Ag<sub>2</sub>SeO<sub>4</sub> (silver selenate) (No. 70) / DFT (r2SCAN) / elastic constant (C11): 72.0 GPa / elastic constant (C12): 52.6 GPa / elastic constant (C13): 61.0 GPa / elastic constant (C22): 62.1 GPa / elastic constant (C23): 63.3 GPa / elastic constant (C33): 125 GPa
PrAsTe (Pnma) / r2SCAN+rVV10 / elastic constant (C11): 113 GPa / elastic constant (C12): 50.3 GPa / elastic constant (C13): 40.6 GPa / elastic constant (C22): 122 GPa / elastic constant (C23): 35.7 GPa / elastic constant (C33): 116 GPa
Ge1 Se3 Sn2 (No. 71) / r2SCAN+rVV10 / elastic constant (C44): 16.5 GPa / elastic constant (C55): 73.4 GPa / elastic constant (C66): 22.2 GPa
C12H8CuI2N2O4 (P21/c) / r2SCAN+rVV10 / elastic constant (C44): 30.2 GPa / elastic constant (C55): 12.2 GPa / elastic constant (C66): 10.1 GPa / elastic constant (C15): 3.9 GPa / elastic constant (C25): -17.1 GPa / elastic constant (C35): -6.0 GPa
Cu6 Ga1 In1 (No. 25) / DFT (r2SCAN) / elastic constant (C11): 234 GPa / elastic constant (C12): 100 GPa / elastic constant (C13): 97.7 GPa / elastic constant (C22): 160 GPa / elastic constant (C23): 135 GPa / elastic constant (C33): 169 GPa
La2 O6 Pd1 Zn1 (No. 148) / DFT (r2SCAN) / elastic constant (C11): 260 GPa / elastic constant (C12): 140 GPa / elastic constant (C13): 124 GPa / elastic constant (C33): 210 GPa / elastic constant (C44): 60.9 GPa / elastic constant (C14): -3.9 GPa
Al1 Ni3 Y1 Zn1 (No. 10) / DFT (r2SCAN) / elastic constant (C46): -7.3 GPa
Ge1 Nb6 Sb1 (No. 200) / DFT (r2SCAN) / elastic constant (C11): 285 GPa / elastic constant (C12): 130 GPa / elastic constant (C44): 63.1 GPa
LaIrPt (Imma) / DFT (r2SCAN) / elastic constant (C11): 256 GPa / elastic constant (C12): 118 GPa / elastic constant (C13): 139 GPa / elastic constant (C22): 273 GPa / elastic constant (C23): 137 GPa / elastic constant (C33): 241 GPa
AuSe2 (P21/m) / DFT (r2SCAN) / elastic constant (C11): 26.7 GPa / elastic constant (C12): 20.3 GPa / elastic constant (C13): 15.6 GPa / elastic constant (C22): 46.1 GPa / elastic constant (C23): 16.9 GPa / elastic constant (C33): 135 GPa
C3 Hf2 Zr1 (No. 164) / DFT (r2SCAN) / elastic constant (C11): 486 GPa / elastic constant (C12): 114 GPa / elastic constant (C13): 120 GPa / elastic constant (C33): 480 GPa / elastic constant (C44): 191 GPa / elastic constant (C14): 8.1 GPa
C<sub>9</sub>H<sub>8</sub>O<sub>4</sub>S (No. 2) / r2SCAN+rVV10 / elastic constant (C45): -1.0 GPa / elastic constant (C46): 5.4 GPa / elastic constant (C56): 1.8 GPa